First-principles data

Formula  Symmetry  Theory  Result
Cs2LaAcO4  P-3m1  r2SCAN, of the electrons alone, at long wavelengths  refractive index 1.944; birefringence 0.072
LaOsIrSi2  I-4m2, No. 119  r2SCAN+rVV10  volume 18 Å³ per atom